DFT results

Compound; Case; Method; Remark; Domain wall energy per unit area [mJ/m²]
180° wall with an (010) wall plane in the polar o-phase (Pca2_1) of HfO2; with the tetragonal pattern reversed and the polar layers in register, which is locally Pbca, strained across the polar axis by 0% along a and +3% along b; HSE06 on r2SCAN+rVV10 geometries; not checked against measurements; 4.5